First-principles data

DFT-r2SCAN run on Hf₂NbMn₉ [R-3m] finished: calculated band gap = 0.00 eV
DFT-r2SCAN run on Mn₂Pd₅Au₅ [C2/m] finished: states at the Fermi level = 0.29 per eV per atom
DFT-r2SCAN run on CsSr₂NpO₅ [Immm] finished: electron density of states mass = 19 m_e, effective density of conduction states at 300 K = 2.1e+21 per cm³, distance to the next conduction band of its spin = 0.00 eV, hole density of states mass = 19 m_e, effective density of valence states at 300 K = 2.1e+21 per cm³, distance to the next valence band of its spin = 0.47 eV
r2SCAN+rVV10 run on C24H48N2O2 [P-1] finished: quadrupole coupling size (N) = 4.42 MHz, highest NQR line (N) = 3.57 MHz
r2SCAN+rVV10 run on Li₂ZrI₆ [R-3] finished: hole mass (in the ab plane) = 2.2 m_e, hole mass (along c) = 0.54 m_e
r2SCAN shifted to the HSE06 gap run on FeCm₄OS₆ [P6₃mc] finished: calculated onset above band gap = 0.14 eV, onset of direct absorption at 10 per μm = 2.69 eV, direct absorption at 589 nm = 0.00 per μm, efficiency of an ideal solar cell 0.5 μm thick by direct absorption = 7.7 %
DFT-r2SCAN run on Sc5MgIr4 [P4/mmm] finished: mean Bader basin volume (Sc) = 10.6 Å³, mean Bader basin volume (Mg) = 18.8 Å³, mean Bader basin volume (Ir) = 25.8 Å³
DFT-r2SCAN run on BaAu₁₁Si [C2/m] finished: mean Bader basin volume (Ba) = 23.7 Å³, mean Bader basin volume (Au) = 19.8 Å³, mean Bader basin volume (Si) = 12.0 Å³
DFT-r2SCAN run on KAgF₄ [I4/mcm] finished: electron mass (in the ab plane) = 12 m_e, electron mass (along c) = 3.6 m_e
r2SCAN+rVV10 run on ZrSnSe₄ [Cmc2₁] finished: nearest neighbours (Se–Se) = 2.36 Å, nearest neighbours (Sn–Se) = 2.62 Å, nearest neighbours (Zr–Se) = 2.76 Å
DFT-r2SCAN run on Ba5Pt [Cm] finished: magnetic moment = 0.00 μB/atom
DFT-r2SCAN run on La₂Au₄Ga₃Bi [P-4m2] finished: absorption of a small sphere in water (400 to 700 nm) = 19 μm²/μm³, absorption of a small sphere in water (700 to 1350 nm) = 5.6 μm²/μm³
r2SCAN+rVV10 run on TaOI₂ [C2/m] finished: gap slope with pressure = -14.3 meV/GPa, calculated gap slope with log volume = 0.37 eV, calculated least direct gap slope with log volume = 0.04 eV, hydrostatic bulk modulus = 26.0 GPa
DFT-r2SCAN run on SrAu₅ [P6/mmm] finished: mean Bader basin volume (Sr) = 19.0 Å³, mean Bader basin volume (Au) = 21.8 Å³
DFT-r2SCAN run on Zr3Pt4Zn2 [C2/m] finished: electrons per atom (filled shells, Zr 4d) = 3.0, band centre from the Fermi level (filled shells, Zr 4d) = -2.98 eV, electrons per atom (filled shells, Pt 5d) = 9.0, band centre from the Fermi level (filled shells, Pt 5d) = -3.82 eV, electrons per atom (filled shells, Zn 3d) = 10, band centre from the Fermi level (filled shells, Zn 3d) = -7.54 eV
DFT-r2SCAN run on Ti₃NiIr₂In₂Al [Amm2] finished: elastic constant (C44) = 69.9 GPa, elastic constant (C55) = 97.7 GPa, elastic constant (C66) = 87.9 GPa